Calculated properties

formula	space group	case	method	remark	log10 of the vacancies per host atom needed to trap half of the O (100 °C)	log10 of the vacancies per host atom needed to trap half of the O (400 °C)	log10 of the vacancies per host atom needed to trap half of the O (800 °C)
Ti2N	#136	one O atom captured by the N monovacancy	RPBE on rescaled r2SCAN geometries	not checked against measurements	-22.4	-12.4	-7.8
TiAlN2	#141	one O atom captured by the N monovacancy	r2SCAN+rVV10 on rescaled r2SCAN geometries	not checked against measurements	-87.9	-48.8	-30.7